Crystal & Space group & Theory & Formation enthalpy [eV/atom] \\
\hline
CuPS$_{3}$ & C2/m, monoclinic & HSEsol & -0.28 \\
PaTe$_{3}$ & Cmcm, orthorhombic & rev-vdW-DF2 & -0.70 \\
V$_{2}$Si$_{2}$O$_{9}$ & P$\bar{3}$m1, trigonal & PBE & -2.50 \\
Ba2SbI & Fm-3m & r2SCAN+rVV10 & -1.59 \\
Na$_{2}$TmScO$_{4}$ & R$\bar{3}$m, rhombohedral & r2SCAN & -3.12 \\
Ba$_{2}$SrPb$_{2}$O$_{7}$ & Cm, monoclinic & r2SCAN & -2.09 \\
Li$_{2}$Sr$_{2}$MnN$_{4}$ & C2/c, monoclinic & r2SCAN & -0.77 \\
CuBeSb & F$\bar{4}$3m, cubic & r2SCAN & 0.15 \\